At the HISS level, F_i in a-InGaZnO4 (quench rate 270 K/ps) (Fermi level at the conduction band minimum, against ½F2) (remark: a learned potential made the glass; not checked against measurements) shows a formation energy spread (1σ) over sites at charge -1 of 0.34 eV.